Simulation summary

BLYP gives La5Si3 (I4/mcm) a spin magnetic moment μ_S on the lanthanum atom of 0.00 μB.